Ta at the Σ13 (320)[001] symmetric tilt grain boundary in fcc Cu, 1.45 solute atoms per nm²; RPBE (remark: the same calculation in r2SCAN missed its lab check); segregation energy from its most stable site in bulk Cu (negative if bound) (most stable site) -0.59 eV